Relaxed structures from a DFT study of an As vacancy near the interface of HfO2 on GaAs(110)

They can include metastable forms and reference structures, such as a clean host or a free molecule. Learned potentials proposed many of the starting structures, and made any amorphous part.

A periodic cell (As47Ga48H4Hf39O78, charge -1), relaxed in r2SCAN:
216
Lattice="11.3358 0 0 0 12.0234 0 -0.0142 0.5917 27.5038" pbc="T T T"
As 7.019 0.125 0.109
Ga 8.194 2.279 0.149
As 1.222 0.11 0.315
As 6.869 4.378 0.292
As 1.284 4.037 0.444
Ga 2.813 2.049 0.454
Ga 8.676 10.377 0.509
Ga 8.477 6.168 0.635
Ga 2.647 10.165 0.583
As 1.265 8.091 0.721
As 7.307 8.324 0.668
Ga 2.589 6.029 0.812
As 9.771 2.171 2.27
Ga 5.837 0.195 2.363
Ga 11.328 0.237 2.43
As 4.269 2.123 2.444
Ga 5.638 4.176 2.442
As 4.281 10.251 2.403
Ga 11.283 4.074 2.501
As 4.275 6.201 2.529
Ga 5.659 8.239 2.531
As 9.924 6.135 2.568
As 9.928 10.258 2.59
Ga 11.22 8.2 2.713
Ga 8.472 2.117 4.418
As 7.058 4.14 4.446
Ga 2.832 10.25 4.435
As 1.393 0.226 4.463
Ga 2.907 2.159 4.482
As 1.413 4.136 4.472
Ga 8.444 6.149 4.518
Ga 2.814 6.173 4.535
As 7.081 8.196 4.512
Ga 8.428 10.254 4.532
As 6.979 0.173 4.609
As 1.433 8.212 4.568
Ga 0.001 0.249 6.521
As 4.276 2.152 6.495
As 9.799 2.158 6.51
Ga 11.286 4.137 6.471
Ga 5.669 4.164 6.483
As 4.267 6.18 6.513
As 9.912 6.192 6.475
Ga 5.633 8.222 6.481
As 4.183 10.184 6.461
As 9.933 10.234 6.487
Ga 0.005 8.184 6.555
Ga 5.649 12.115 6.857
As 1.445 4.206 8.406
As 1.447 0.186 8.5
Ga 2.857 2.207 8.476
As 7.105 4.246 8.466
Ga 2.858 6.2 8.527
Ga 8.512 6.226 8.479
As 1.429 8.182 8.53
As 7.031 8.236 8.516
Ga 2.855 10.177 8.539
Ga 8.344 2.091 8.622
Ga 8.744 9.911 8.554
Ga 6.358 0.631 9.344
As 4.428 2.099 10.333
As 10.03 2.255 10.41
Ga 0.105 4.227 10.415
Ga 5.614 4.231 10.42
As 4.328 10.427 10.436
Ga 0.069 0.241 10.539
As 9.933 6.183 10.477
As 4.266 6.257 10.546
Ga 5.565 8.347 10.52
Ga 0.083 8.112 10.563
As 10.057 10.181 10.565
As 7.22 12.171 11.916
Ga 8.482 2.21 12.274
As 1.628 4.129 12.326
As 7.048 4.179 12.414
Ga 8.38 6.211 12.377
Ga 2.832 10.191 12.381
Ga 3.05 2.051 12.47
As 7.041 8.242 12.467
Ga 8.533 10.188 12.496
As 1.496 8.116 12.584
As 1.437 12.203 12.611
Ga 3.001 6.139 12.676
Ga 5.731 12.057 13.802
Ga 0.051 4.446 14.127
As 10.039 2.31 14.204
As 9.72 6.201 14.397
Ga 11.191 8.188 14.396
As 4.171 10.233 14.378
As 4.417 2.027 14.499
Ga 5.729 4.155 14.493
Ga 5.679 8.268 14.526
Ga 11.185 12.219 14.587
As 9.826 10.199 14.662
As 4.347 6.182 14.782
H 9.076 2.352 15.377
O 1.181 5.035 15.434
O 6.602 11.703 15.477
H 6.605 8.505 15.765
O 7.05 4.124 15.945
O 0.421 8.017 16.309
O 0.103 0.725 16.5
Hf 4.37 11.968 16.536
Hf 8.354 5.612 16.721
Hf 1.574 6.261 16.813
O 8.684 7.893 17.197
O 9.078 3.822 17.315
Hf 10.256 9.076 17.301
Hf 7.237 11.603 17.298
O 3.096 1.216 17.435
O 5.879 1.195 17.389
O 6.555 6.3 17.422
O 2.741 10.777 17.442
Hf 10.402 2.325 17.613
Hf 6.937 2.87 17.598
O 3.248 7.511 17.614
O 8.549 1.306 17.69
O 2.897 4.935 17.72
O 5.383 10.53 17.677
O 5.103 3.782 17.831
O 8.977 10.654 17.793
O 0.245 5.548 18.044
Hf 4.65 5.961 17.975
Hf 1.312 12.203 18.039
O 1.091 2.481 18.195
Hf 3.219 3.037 18.374
Hf 3.724 9.328 18.43
O 0.081 10.434 18.645
O 8.732 5.96 18.739
Hf 7.441 7.579 18.91
O 10.644 7.954 19.045
O 10.819 0.949 19.12
O 5.295 7.771 19.208
O 7.236 11.797 19.446
O 7.163 3.231 19.645
Hf 10.558 5.945 19.637
Hf 9.308 11.72 19.561
O 10.431 3.481 19.678
O 2.165 9.1 19.838
O 7.705 9.283 19.881
O 1.944 0.684 19.971
O 4.357 2.151 20.028
O 4.928 5.237 19.965
O 2.263 3.753 20.053
O 4.233 10.379 20.173
Hf 0.168 9.183 20.349
Hf 0.723 2.419 20.423
Hf 6.296 10.498 20.63
O 7.259 6.83 20.815
Hf 8.783 3.404 20.917
O 8.922 1.263 20.957
Hf 5.539 3.467 20.957
O 0.676 6.385 21.044
O 10.123 10.622 21.057
Hf 3.499 0.603 21.228
O 9.412 5.297 21.228
Hf 5.267 6.81 21.236
O 3.292 7.073 21.436
Hf 2.269 5.168 21.558
O 5.428 12.11 21.607
O 10.053 8.05 21.67
Hf 3.128 9.171 21.709
O 5.287 8.838 21.865
O 0.16 1.285 22.074
O 0.891 3.701 22.11
O 7.221 4.342 22.112
O 4.111 4.281 22.241
O 1.145 8.926 22.212
O 7.548 10.876 22.327
O 3.062 11.062 22.545
O 2.892 1.871 22.575
Hf 8.179 6.266 22.572
O 5.933 2.318 22.703
Hf 9.198 9.582 22.721
Hf 9.662 0.891 22.844
O 9.32 2.989 22.845
Hf 0.202 7.256 23.056
O 5.868 6.509 23.165
O 7.739 8.279 23.324
O 1.783 5.896 23.383
Hf 6.259 12.276 23.399
O 9.992 6.061 23.618
Hf 0.938 2.42 23.738
O 10.036 11.144 23.786
Hf 5.794 8.647 23.902
O 3.523 8.834 23.94
Hf 4.222 3.043 23.954
Hf 7.604 3.182 24.011
O 7.912 1.137 24.051
O 10.252 8.607 24.172
O 5.543 10.602 24.294
O 4.584 0.953 24.482
O 7.811 5.329 24.477
Hf 3.408 11.377 24.545
O 10.705 1.45 24.603
O 1.714 12.438 24.658
O 2.42 3.217 24.828
O 4.003 5.045 24.792
O 0.176 4.225 24.89
O 5.918 3.531 25.008
Hf 5.818 5.681 25.194
O 0.873 7.281 25.164
Hf 2.025 5.254 25.293
O 0.947 9.879 25.329
Hf 9.81 5.094 25.384
Hf 11.294 11.677 25.399
O 5.678 7.62 25.555
Hf 2.54 8.543 25.67
O 8.804 3.38 25.797
Hf 10.715 8.584 26.083
O 3.404 10.323 26.309
O 3.092 6.772 26.432
O 9.719 6.796 26.564
O 9.989 10.437 26.6
H 3.851 2.631 26.8
H 6.396 8.894 26.973

A periodic cell (As47Ga48H4Hf39O78, charge -1), relaxed in r2SCAN:
216
Lattice="11.3358 0 0 0 12.0234 0 -0.0142 0.5917 27.5038" pbc="T T T"
Ga 8.204 2.277 0.129
As 1.242 0.117 0.294
As 6.877 4.381 0.297
Ga 2.816 2.069 0.446
As 1.291 4.054 0.433
Ga 8.68 10.383 0.479
Ga 8.492 6.166 0.642
Ga 2.651 10.163 0.58
As 1.277 8.088 0.719
As 7.327 8.324 0.662
Ga 2.609 6.034 0.81
Ga 5.828 0.198 2.196
As 9.8 2.177 2.212
Ga 0.013 0.236 2.4
As 4.282 2.13 2.423
Ga 5.637 4.19 2.444
As 4.292 10.243 2.376
Ga 11.31 4.074 2.496
As 4.282 6.223 2.531
Ga 5.685 8.244 2.527
As 9.96 10.251 2.531
As 9.932 6.124 2.578
Ga 11.228 8.188 2.708
As 7.033 0.171 4.35
Ga 8.489 2.149 4.329
As 1.437 0.219 4.414
As 1.481 4.131 4.448
As 7.058 4.148 4.443
Ga 2.818 10.219 4.397
Ga 2.978 2.12 4.507
Ga 2.815 6.197 4.538
Ga 8.432 6.176 4.519
As 7.075 8.22 4.52
Ga 8.491 10.253 4.47
As 1.371 8.223 4.615
As 9.913 2.22 6.349
Ga 11.327 0.224 6.405
Ga -0.004 4.215 6.41
As 4.191 10.123 6.405
As 4.382 2.015 6.535
Ga 5.69 4.09 6.505
As 4.282 6.127 6.504
As 9.881 6.214 6.489
As 9.778 10.36 6.54
Ga 5.825 11.936 6.534
Ga 5.667 8.155 6.557
Ga 11.202 8.286 6.61
Ga 7.905 11.412 7.968
Ga 8.565 1.866 8.447
Ga 2.819 2.139 8.42
As 1.452 4.193 8.382
As 7.177 8.446 8.442
Ga 2.768 10.227 8.4
As 1.353 0.191 8.487
As 7.162 4.054 8.466
Ga 2.842 6.205 8.49
Ga 8.416 6.254 8.475
As 1.392 8.199 8.527
As 9.855 10.237 10.329
As 10.046 2.233 10.381
Ga 0.066 4.247 10.374
Ga 5.662 4.195 10.401
As 9.921 6.218 10.435
Ga 5.712 8.219 10.362
As 4.143 10.144 10.445
As 4.198 2.205 10.464
As 4.269 6.221 10.508
Ga 11.294 8.264 10.525
Ga 5.427 12.17 10.632
Ga 11.319 12.162 10.586
As 7.306 12.186 12.144
Ga 8.5 2.319 12.226
As 1.536 4.205 12.34
Ga 8.388 6.239 12.343
As 7.022 4.218 12.434
As 7.021 8.252 12.431
Ga 8.644 10.095 12.41
Ga 2.716 10.205 12.529
Ga 2.889 2.147 12.615
Ga 2.989 6.173 12.645
As 1.429 8.123 12.552
As 1.373 12.237 12.66
Ga 5.697 12.11 13.917
As 10 2.327 14.206
Ga 11.317 4.491 14.152
As 9.668 6.244 14.409
Ga 11.177 8.204 14.415
As 4.184 10.238 14.409
Ga 5.7 4.185 14.52
Ga 5.684 8.255 14.499
As 4.369 2.073 14.564
Ga 11.127 12.221 14.625
As 9.782 10.195 14.683
As 4.306 6.207 14.768
H 8.976 2.385 15.321
O 1.14 5.029 15.456
O 6.542 11.716 15.563
H 6.629 8.486 15.722
O 7.029 4.143 15.958
O 0.409 8.019 16.322
O 0.08 0.74 16.521
Hf 4.37 11.959 16.602
Hf 8.335 5.629 16.732
Hf 1.564 6.261 16.822
O 8.667 7.915 17.218
O 9.07 3.836 17.312
Hf 10.247 9.087 17.316
O 6.537 6.32 17.432
Hf 7.237 11.623 17.367
O 3.085 1.215 17.464
O 5.863 1.209 17.454
O 2.74 10.776 17.472
Hf 10.395 2.345 17.64
Hf 6.93 2.885 17.617
O 3.238 7.51 17.633
O 8.537 1.326 17.705
O 2.895 4.936 17.716
O 5.383 10.53 17.742
O 8.981 10.674 17.821
O 5.099 3.797 17.85
Hf 4.641 5.966 18.002
O 0.247 5.552 18.067
Hf 1.298 12.209 18.058
O 1.085 2.487 18.208
Hf 3.215 3.042 18.385
Hf 3.714 9.319 18.466
O 8.722 5.97 18.745
O 0.082 10.439 18.663
Hf 7.429 7.59 18.928
O 10.816 0.955 19.137
O 10.636 7.962 19.055
O 5.284 7.781 19.229
O 7.242 11.81 19.485
Hf 10.55 5.96 19.649
Hf 9.317 11.724 19.599
O 7.161 3.242 19.658
O 10.423 3.482 19.682
O 2.161 9.093 19.858
O 7.7 9.294 19.892
O 1.938 0.688 19.985
O 4.353 2.155 20.04
O 4.924 5.247 19.978
O 2.263 3.762 20.059
O 4.218 10.385 20.206
Hf 0.723 2.427 20.437
Hf 0.168 9.18 20.366
Hf 6.287 10.497 20.653
O 7.254 6.838 20.829
Hf 8.782 3.413 20.932
O 8.924 1.27 20.975
Hf 5.535 3.469 20.97
O 0.675 6.399 21.049
O 10.132 10.622 21.078
Hf 3.496 0.605 21.242
O 9.411 5.303 21.236
Hf 5.264 6.81 21.262
O 3.29 7.079 21.447
Hf 2.267 5.178 21.564
O 5.425 12.115 21.624
O 10.049 8.053 21.681
Hf 3.127 9.176 21.736
O 5.292 8.84 21.878
O 0.161 1.294 22.084
O 0.889 3.711 22.115
O 7.221 4.35 22.123
O 4.112 4.294 22.246
O 1.143 8.932 22.228
O 7.542 10.873 22.343
O 2.893 1.883 22.579
Hf 8.178 6.275 22.586
O 3.056 11.07 22.563
O 5.931 2.326 22.709
Hf 9.199 9.586 22.738
Hf 9.665 0.902 22.864
O 9.325 3.002 22.856
Hf 0.204 7.26 23.068
O 5.872 6.515 23.182
O 7.742 8.281 23.341
O 1.784 5.9 23.387
Hf 6.258 12.284 23.416
O 9.993 6.065 23.624
Hf 0.938 2.43 23.748
O 10.035 11.151 23.794
Hf 5.797 8.654 23.918
O 3.53 8.828 23.942
Hf 4.225 3.052 23.964
Hf 7.606 3.195 24.019
O 7.914 1.149 24.051
O 10.259 8.611 24.18
O 5.538 10.609 24.303
O 4.583 0.964 24.491
O 7.811 5.339 24.489
O 10.708 1.457 24.614
Hf 3.406 11.388 24.559
O 1.717 12.454 24.657
O 2.424 3.224 24.834
O 4.009 5.049 24.795
O 0.181 4.23 24.89
O 5.922 3.536 25.017
Hf 5.82 5.687 25.215
O 0.882 7.284 25.169
Hf 2.032 5.26 25.299
O 0.962 9.886 25.326
Hf 9.819 5.1 25.39
Hf 11.304 11.68 25.403
O 5.678 7.627 25.567
Hf 2.55 8.545 25.677
O 8.814 3.387 25.789
Hf 10.727 8.586 26.093
O 3.417 10.322 26.311
O 3.109 6.774 26.428
O 9.731 6.8 26.568
O 10.003 10.439 26.587
H 3.866 2.653 26.799
H 6.414 8.882 26.969
As 7.024 0.715 27.486

A periodic cell (As47Ga48H4Hf39O78, charge -1), relaxed in r2SCAN:
216
Lattice="11.3358 0 0 0 12.0234 0 -0.0142 0.5917 27.5038" pbc="T T T"
As 7.033 0.129 0.154
Ga 8.215 2.28 0.156
As 1.25 0.112 0.308
As 6.896 4.384 0.298
Ga 2.843 2.05 0.462
As 1.317 4.04 0.453
Ga 8.699 10.382 0.523
Ga 8.507 6.171 0.645
Ga 2.672 10.168 0.591
As 1.285 8.095 0.73
As 7.341 8.326 0.671
Ga 2.616 6.035 0.821
As 9.8 2.174 2.249
Ga 0.017 0.232 2.417
Ga 5.864 0.195 2.422
Ga 5.666 4.181 2.448
As 4.319 10.242 2.403
As 4.304 2.128 2.451
Ga 11.308 4.083 2.503
As 4.315 6.211 2.524
Ga 5.704 8.241 2.539
As 9.949 6.144 2.583
As 9.947 10.264 2.6
Ga 11.253 8.21 2.735
As 1.467 0.211 4.413
Ga 8.481 2.105 4.378
Ga 2.884 10.239 4.433
Ga 2.937 2.16 4.479
As 7.074 4.134 4.456
As 1.469 4.156 4.454
Ga 2.876 6.186 4.539
Ga 8.443 6.157 4.517
As 7.099 8.215 4.532
As 1.468 8.207 4.596
Ga 8.464 10.275 4.563
As 6.984 0.18 4.697
Ga 0.063 0.19 6.422
As 9.944 2.15 6.357
Ga 11.328 4.173 6.429
As 4.25 2.18 6.532
Ga 5.71 4.141 6.524
As 4.326 6.185 6.53
As 9.896 6.174 6.477
As 4.229 10.198 6.482
As 9.963 10.229 6.498
Ga 5.698 8.236 6.555
Ga 11.31 8.179 6.557
Ga 5.592 0.164 7.049
Ga 8.589 1.613 8.389
As 1.418 4.224 8.403
Ga 2.785 2.214 8.485
As 7.181 3.973 8.468
Ga 2.874 6.189 8.509
Ga 8.466 6.179 8.478
As 1.405 8.145 8.521
As 7.194 8.412 8.489
Ga 2.773 10.161 8.457
Ga 8.614 10.702 8.515
As 1.406 12.204 8.498
Ga 5.576 12.163 9.779
As 4.233 2.143 10.444
As 10.007 2.185 10.355
Ga 5.646 4.145 10.385
Ga 0.041 4.207 10.386
Ga 5.667 8.264 10.406
As 4.173 10.205 10.442
As 4.304 6.205 10.506
As 9.901 6.172 10.469
Ga 0.026 8.134 10.533
As 10.027 10.193 10.516
Ga 0.067 12.22 10.594
As 7.158 12.155 11.911
Ga 8.442 2.204 12.198
As 1.536 4.161 12.336
As 7.022 4.168 12.415
Ga 8.355 6.204 12.363
As 7.019 8.237 12.44
Ga 8.532 10.171 12.443
Ga 2.76 10.203 12.489
Ga 2.938 2.115 12.564
Ga 2.99 6.138 12.63
As 1.463 8.108 12.561
As 1.403 12.223 12.674
Ga 5.706 12.073 13.822
Ga 11.308 4.462 14.14
As 9.969 2.301 14.17
As 9.666 6.224 14.403
Ga 11.166 8.189 14.392
As 4.183 10.222 14.403
As 4.392 2.034 14.528
Ga 5.706 4.153 14.501
Ga 5.667 8.236 14.501
Ga 11.121 12.221 14.612
As 9.78 10.189 14.657
As 4.305 6.172 14.757
H 8.957 2.353 15.296
O 1.116 5.006 15.458
O 6.587 11.718 15.488
H 6.611 8.46 15.726
O 7.027 4.131 15.953
O 0.4 8.011 16.303
O 0.078 0.737 16.51
Hf 4.359 11.97 16.559
Hf 8.332 5.618 16.725
Hf 1.56 6.251 16.806
O 8.664 7.905 17.209
O 9.072 3.828 17.302
Hf 10.242 9.08 17.304
Hf 7.231 11.609 17.308
O 3.082 1.216 17.448
O 5.867 1.197 17.408
O 6.536 6.308 17.429
O 2.734 10.779 17.453
Hf 10.39 2.334 17.63
Hf 6.927 2.873 17.606
O 3.24 7.508 17.617
O 8.536 1.315 17.697
O 2.892 4.931 17.707
O 5.38 10.528 17.686
O 5.095 3.785 17.846
O 8.975 10.666 17.799
Hf 4.638 5.961 17.993
Hf 1.295 12.205 18.048
O 0.254 5.558 18.069
O 1.081 2.481 18.204
Hf 3.209 3.038 18.38
Hf 3.715 9.324 18.439
O 0.08 10.434 18.645
O 8.722 5.962 18.739
Hf 7.428 7.583 18.919
O 10.629 7.962 19.05
O 10.809 0.948 19.131
O 5.284 7.776 19.219
O 7.227 11.801 19.452
Hf 10.548 5.959 19.646
Hf 9.297 11.722 19.576
O 7.157 3.236 19.651
O 10.418 3.478 19.679
O 2.161 9.097 19.844
O 7.7 9.288 19.882
O 1.935 0.685 19.977
O 4.35 2.154 20.034
O 4.918 5.244 19.974
O 2.256 3.759 20.056
O 4.226 10.379 20.18
Hf 0.716 2.423 20.43
Hf 0.164 9.185 20.354
Hf 6.289 10.498 20.637
O 7.253 6.834 20.823
Hf 8.776 3.408 20.926
O 8.914 1.266 20.968
Hf 5.533 3.469 20.963
O 0.671 6.394 21.05
O 10.122 10.622 21.062
Hf 3.493 0.606 21.234
O 9.408 5.3 21.233
Hf 5.262 6.811 21.252
O 3.287 7.077 21.444
Hf 2.263 5.174 21.563
O 5.423 12.113 21.609
O 10.05 8.053 21.678
Hf 3.125 9.175 21.717
O 5.286 8.84 21.872
O 0.156 1.289 22.08
O 0.885 3.705 22.114
O 7.217 4.348 22.118
O 4.108 4.289 22.245
O 1.142 8.932 22.217
O 7.546 10.878 22.33
O 2.889 1.879 22.578
Hf 8.178 6.271 22.58
O 3.061 11.066 22.551
O 5.929 2.323 22.705
Hf 9.199 9.586 22.731
Hf 9.66 0.897 22.855
O 9.319 2.995 22.852
Hf 0.203 7.262 23.065
O 5.868 6.514 23.177
O 7.739 8.283 23.331
O 1.779 5.897 23.388
Hf 6.257 12.282 23.401
O 9.992 6.065 23.623
Hf 0.938 2.425 23.745
O 10.037 11.149 23.792
Hf 5.794 8.652 23.912
O 3.527 8.838 23.944
Hf 4.222 3.049 23.961
Hf 7.604 3.187 24.021
O 7.909 1.141 24.058
O 10.255 8.612 24.181
O 5.543 10.609 24.296
O 4.584 0.958 24.485
O 7.81 5.335 24.484
O 10.707 1.455 24.61
Hf 3.409 11.381 24.551
O 1.717 12.447 24.655
O 2.421 3.222 24.834
O 4.006 5.049 24.796
O 0.177 4.232 24.901
O 5.919 3.535 25.015
Hf 5.819 5.687 25.208
O 0.883 7.289 25.17
Hf 2.029 5.259 25.302
O 0.959 9.886 25.331
Hf 9.811 5.098 25.388
Hf 11.302 11.682 25.404
O 5.68 7.627 25.565
Hf 2.551 8.547 25.68
O 8.807 3.38 25.794
Hf 10.729 8.591 26.092
O 3.419 10.326 26.313
O 3.104 6.776 26.435
O 9.741 6.797 26.569
O 10.007 10.446 26.606
H 3.876 2.638 26.802
H 6.426 8.898 26.979

A periodic cell (As47Ga48H4Hf39O78, charge -1), relaxed in r2SCAN:
216
Lattice="11.3358 0 0 0 12.0234 0 -0.0142 0.5917 27.5038" pbc="T T T"
As 7.079 0.135 0.07
Ga 8.256 2.284 0.137
As 1.288 0.121 0.309
As 6.936 4.393 0.301
As 1.362 4.055 0.446
Ga 2.879 2.063 0.472
Ga 8.734 10.403 0.519
Ga 2.703 10.176 0.605
Ga 8.551 6.179 0.663
As 1.317 8.103 0.728
As 7.386 8.338 0.677
Ga 2.657 6.047 0.813
As 9.861 2.203 2.19
Ga 5.948 0.209 2.349
Ga 0.067 0.253 2.421
Ga 5.69 4.195 2.446
As 4.355 10.282 2.408
As 4.35 2.125 2.452
Ga 0.034 4.095 2.499
As 4.351 6.236 2.51
Ga 5.726 8.273 2.525
As 10.008 6.163 2.599
As 9.989 10.287 2.598
Ga 11.302 8.246 2.738
Ga 8.519 2.104 4.276
As 1.554 4.147 4.446
As 7.103 4.149 4.445
As 1.487 0.224 4.455
Ga 3.038 2.123 4.53
Ga 2.883 6.217 4.501
Ga 8.465 6.173 4.506
As 7.123 8.235 4.519
Ga 3.007 10.31 4.519
Ga 8.437 10.328 4.5
As 6.993 0.234 4.606
As 1.533 8.273 4.594
As 9.957 2.218 6.276
Ga 0.043 4.195 6.382
Ga 0.056 0.252 6.47
Ga 5.671 4.224 6.473
As 4.287 6.244 6.499
As 9.931 6.195 6.463
Ga 0.016 8.195 6.525
Ga 5.637 8.305 6.473
As 9.951 10.254 6.462
As 4.381 2.158 6.61
As 4.439 10.424 6.553
Ga 6.073 0.466 7.489
Ga 8.251 1.929 8.054
As 7.094 4.149 8.45
As 1.414 4.21 8.393
Ga 2.851 10.186 8.416
As 1.435 0.186 8.497
Ga 2.823 2.223 8.488
Ga 2.843 6.195 8.489
Ga 8.503 6.152 8.466
As 1.423 8.186 8.51
As 7.048 8.195 8.496
Ga 8.769 9.874 8.521
Ga 5.538 12.107 9.98
As 9.813 2.125 10.147
Ga 11.29 4.109 10.327
Ga 5.598 4.144 10.417
Ga 11.327 0.229 10.501
As 4.199 2.135 10.5
As 9.902 6.145 10.467
As 4.235 6.181 10.513
Ga 0.057 8.086 10.54
Ga 5.587 8.235 10.496
As 4.103 10.173 10.504
As 10.022 10.145 10.564
As 7.152 12.133 11.989
Ga 8.432 2.194 12.136
As 1.437 4.122 12.31
As 7 4.147 12.418
Ga 8.337 6.176 12.355
As 6.988 8.199 12.475
Ga 8.485 10.132 12.485
Ga 2.677 10.192 12.512
Ga 2.873 2.116 12.583
Ga 2.916 6.09 12.618
As 1.422 8.081 12.592
As 1.313 12.225 12.63
Ga 5.663 12.066 13.851
As 9.917 2.291 14.139
Ga 11.255 4.447 14.142
As 9.623 6.215 14.406
Ga 11.124 8.166 14.409
As 4.125 10.222 14.412
As 4.34 2.022 14.544
Ga 5.673 4.132 14.507
Ga 5.586 8.215 14.511
Ga 11.077 12.222 14.612
As 4.24 6.14 14.739
As 9.749 10.178 14.669
H 8.835 2.356 15.195
O 1.071 4.977 15.458
O 6.522 11.693 15.524
H 6.52 8.434 15.745
O 7.002 4.121 15.954
O 0.38 7.993 16.305
O 0.068 0.736 16.504
Hf 4.355 11.946 16.58
Hf 8.311 5.607 16.725
Hf 1.558 6.229 16.792
O 8.647 7.902 17.209
O 9.067 3.817 17.285
Hf 10.231 9.069 17.315
Hf 7.224 11.604 17.33
O 5.859 1.191 17.428
O 6.519 6.299 17.432
O 3.076 1.2 17.461
O 2.728 10.764 17.469
Hf 10.387 2.329 17.635
Hf 6.921 2.863 17.611
O 3.233 7.493 17.62
O 8.529 1.31 17.691
O 2.888 4.914 17.694
O 5.375 10.516 17.72
O 8.973 10.664 17.806
O 5.091 3.778 17.859
Hf 4.629 5.95 18.01
O 0.264 5.556 18.077
Hf 1.288 12.198 18.051
O 1.076 2.473 18.204
Hf 3.207 3.025 18.381
Hf 3.708 9.306 18.455
O 0.078 10.424 18.65
O 8.717 5.953 18.734
Hf 7.418 7.576 18.922
O 10.805 0.94 19.131
O 10.613 7.957 19.055
O 5.276 7.769 19.226
O 7.228 11.8 19.462
Hf 10.546 5.955 19.644
Hf 9.297 11.715 19.588
O 7.157 3.231 19.653
O 10.415 3.473 19.673
O 2.158 9.084 19.852
O 7.692 9.285 19.875
O 1.932 0.681 19.98
O 4.348 2.148 20.038
O 4.914 5.242 19.979
O 2.255 3.756 20.053
O 4.216 10.373 20.196
Hf 0.716 2.421 20.432
Hf 0.164 9.174 20.36
Hf 6.283 10.491 20.643
O 7.252 6.83 20.825
Hf 8.777 3.408 20.928
O 8.92 1.264 20.972
Hf 5.532 3.462 20.965
O 0.672 6.399 21.046
O 10.127 10.617 21.069
Hf 3.49 0.602 21.24
O 9.412 5.299 21.232
Hf 5.262 6.803 21.268
O 3.289 7.077 21.448
Hf 2.263 5.175 21.56
O 5.423 12.111 21.612
O 10.052 8.053 21.687
Hf 3.13 9.174 21.729
O 5.294 8.835 21.874
O 0.166 1.29 22.083
O 0.887 3.708 22.112
O 7.221 4.35 22.118
O 4.112 4.295 22.244
O 1.144 8.935 22.223
O 7.547 10.873 22.33
O 2.896 1.883 22.58
Hf 8.185 6.276 22.582
O 3.062 11.067 22.563
O 5.932 2.325 22.703
Hf 9.207 9.589 22.742
O 9.329 2.999 22.849
Hf 9.671 0.901 22.861
Hf 0.213 7.265 23.072
O 5.876 6.516 23.186
O 7.748 8.283 23.334
O 1.785 5.897 23.385
Hf 6.263 12.285 23.401
O 10.002 6.067 23.621
Hf 0.949 2.432 23.749
O 10.045 11.154 23.798
Hf 5.804 8.656 23.916
O 3.542 8.829 23.942
O 7.917 1.147 24.048
Hf 4.234 3.057 23.964
Hf 7.616 3.194 24.021
O 10.266 8.615 24.19
O 5.547 10.613 24.295
O 4.595 0.967 24.488
O 7.82 5.344 24.484
O 10.717 1.461 24.613
Hf 3.417 11.394 24.56
O 1.729 12.464 24.659
O 2.433 3.229 24.835
O 4.022 5.053 24.796
O 0.19 4.24 24.904
O 5.933 3.54 25.017
Hf 5.835 5.693 25.22
O 0.904 7.296 25.17
Hf 2.047 5.268 25.303
O 0.981 9.897 25.323
Hf 9.825 5.107 25.387
Hf 11.318 11.69 25.408
O 5.705 7.635 25.571
Hf 2.571 8.557 25.683
O 8.827 3.386 25.775
Hf 10.753 8.596 26.098
O 3.443 10.334 26.315
O 3.134 6.786 26.424
O 9.769 6.803 26.574
O 10.04 10.452 26.61
H 3.912 2.65 26.81
H 6.487 8.896 26.973
